DFT results

Compound & Symmetry & System & Theory & Remark & Result \\
\hline
a single Mo adatom on one layer of pseudomorphic Cu on Co(0001) & - & - & transition-state theory on r2SCAN+rVV10 with RPBE's prefactor & not checked against measurements; the added element's arrangement is assumed; only a scale, as the barrier is under 3 kT & rate per path of hopping in the easiest direction (25 °C) 5.2e+11 s⁻¹; rate per path of hopping in the easiest direction (100 °C) 6.2e+11 s⁻¹; rate per path of hopping in the easiest direction (250 °C) 7.6e+11 s⁻¹; rate per path of hopping in the easiest direction (400 °C) 8.4e+11 s⁻¹ \\
AuCu3-type Ga$_{3}$Lu & - & r2SCAN-optimized geometry & LAK + Boltzmann transport with a constant mean free path & the same calculation in r2SCAN missed its lab check & ordinary weak-field Hall coefficient at 295 K (negative if electron-like) -0.726 ×10⁻¹⁰ m³/C \\
gas-phase reaction RuCp2 + Si(OH)4 → Ru(OSi(OH)3)Cp + CpH & - & second reactant: a molecular model of a silanol, in a model with no Si-H; surface modeled: silica & ωB97X-D3(BJ) & - & H-C distance (new bond in the second product) 1.11 Å; H-C Mayer bond order (new bond in the second product) 0.92 \\
wurtzite-type AlN with calcium substituted on 16.7% and zirconium on 16.7% of the cation sites & - & relaxed lattice parameters and positions (zero stress), one Al$_{32}$Ca$_{8}$Zr$_{8}$N$_{48}$ SQS, no configurational averaging & r2SCAN+rVV10 & - & effective coordination number of Al 3.9; mean bond length of Al 1.911 Å; effective coordination number of Ca 4.0; mean bond length of Ca 2.281 Å; effective coordination number of Zr 4.0; mean bond length of Zr 2.067 Å \\
anatase TiO2 & - & (112) film at -1% biaxial strain, space group C2/c, the ideal anatase cell's axes a ≤ b & DFT (PBEsol) & not checked against measurements & lattice constant a 3.765 Å; lattice constant b 3.765 Å; lattice constant c 9.501 Å; volume per formula unit 33.66 Å³; largest deviation of a cell angle from 90° 1.0 degrees \\
gallium arsenide & F$\bar{4}$3m & coherent (111) twin boundary, rotation twin, +3% strain along the plane normal (tension positive), mechanical work at that constant stress taken into account & DFT (r2SCAN) & not checked against measurements & fault energy 19.0 mJ/m² \\
2H-WS2 & P63/mmc & Sc on W's site, in the growth that favours it most, with chemical potentials relative to the elements of -5.54 eV for Sc and -2.74 eV for W & r2SCAN+rVV10 with HSE06 band edges & the defect may not keep this charge in a larger cell; not checked against measurements & formation energy with Fermi level at valence band top (charge +1) 3.11 eV \\
In$_{2}$S$_{3}$ (monolayer, structure type α-In$_{2}$Se$_{3}$) & - & biaxially strained by -2%, initialized in a polar state and then relaxed, six-coordinate metal layer above the four-coordinate one & DFT-LDA & not checked against measurements; another form is lower than the polar one & lattice constant 3.749 Å; thickness between its outer atomic planes 6.43 Å; height of the middle anion above the metals' mean 0.377 Å; out-of-plane 2D polarization (positive upward) -13.75 pC/m; electrostatic potential step (vacuum above minus below) -1.553 V; mean in-plane 2D stress (positive if tensile) -2.49 N/m \\